Au12Zn3Cu [Im-3m]
functional: r²SCAN
formation energy from the elements: -0.10 eV atom⁻¹

LaCo2Ga5 [Immm]
functional: r²SCAN
formation energy from the elements: -0.42 eV atom⁻¹

CaAgCuSi2 [I-4m2]
functional: AM05
formation energy from the elements: -0.36 eV atom⁻¹

Mg-Y-Au-Cu compound Mg3Y3AuCu2 [P-62m]
functional: rev-vdW-DF2
remark: doubtful: it includes the strain energy of another functional's geometry
formation energy from the elements: -0.39 eV atom⁻¹

BaNb2O6 (barium niobium oxide) [Pbam]
functional: r²SCAN
formation energy from the elements: -3.18 eV atom⁻¹

Ba2MgBi2 [Cmc21]
functional: r²SCAN+SOC
remark: doubtful: it includes the strain energy of another functional's geometry
formation energy from the elements: -1.00 eV atom⁻¹

BaAu2Sn2 [P4/nmm]
functional: vdW-DF3-opt2
remark: doubtful: it includes the strain energy of another functional's geometry
formation energy from the elements: -0.62 eV atom⁻¹

Co-Pd compound Co5Pd3 [Amm2]
functional: SevenNet-0 (machine-learned potential)
formation energy from the elements: 0.07 eV atom⁻¹

GaAgNaBO4 [I-4]
functional: HSE06
formation energy from the elements: -1.77 eV atom⁻¹

Sr-Ca-Pd-Ga compound SrCaPd6Ga [Cm]
functional: HSE06
formation energy from the elements: -0.76 eV atom⁻¹

TaMo2C (tantalum molybdenum carbide) [P6_3/mmc]
functional: PBEsol
formation energy from the elements: -0.06 eV atom⁻¹

YNa2KBr3Cl3 [P1]
functional: HSE06
formation energy from the elements: -2.08 eV atom⁻¹

In-Sn compound In5Sn2 [C2/m]
functional: HSE06
remark: doubtful: it includes the strain energy of another functional's geometry
formation energy from the elements: 0.05 eV atom⁻¹

W3GeSi5 [I4mm]
functional: PBEsol
formation energy from the elements: -0.37 eV atom⁻¹

Ti-Ru-Ni-Al compound TiRu2Ni3Al4 [P4mm]
functional: BLYP
remark: doubtful: it includes the strain energy of another functional's geometry
formation energy from the elements: -0.64 eV atom⁻¹

ordered In0.5Al0.5Se [C2/c]
functional: BLYP
remark: doubtful: it includes the strain energy of another functional's geometry
formation energy from the elements: -0.86 eV atom⁻¹